First-principles data

## tetragonal V-W-Sn compound VWSn (space group #139)
WC results
density of states within about 0.2 eV of the Fermi level: 0.941 states/eV per atom

## MnHfAs2O8 (space group I-4m2), neutral Mn-on-As antisite (site 2 of 2), 36-atom cell
M05-2X results
remark: not the ground state
computed gap between filled and empty levels: 5.009 eV
net spin moment of the cell: 17 μB
largest spin moment on one atom: 4.621 μB

## monoclinic Pd-Ni-Sn compound PdNiSn (space group #11), (010) facet, 9.4 Å thin film
PBEsol results
work function: 4.63 eV

## triclinic AsCuO2 (space group #2)
rVV10 results
computed smallest direct gap: 1.435 eV